DFT-LDA run on Hg2PCl2 [C2/m] finished: theoretical largest eigenvalue gap in the neighborhood of the Fermi level = 1.373 eV, theoretical highest occupied to lowest unoccupied eigenvalue gap = 1.373 eV